a free-standing (100) film of 8 cation layers cut from polar orthorhombic (Pmn21) HfO2, indexed on a 3.4 × 5.1 × 3.8 Å cell, with 3 H2O taken up on each face per 39 Å² cell by r²SCAN+rVV10 (remark: not checked against measurements) -> mean bond length in cation layer 1 (counted from the surface, mean of both faces) 2.110 Å, mean bond length in cation layer 2 (counted from the surface, mean of both faces) 2.134 Å, mean bond length in cation layer 3 (counted from the surface, mean of both faces) 2.130 Å, mean bond length in cation layer 4 (counted from the surface, mean of both faces) 2.128 Å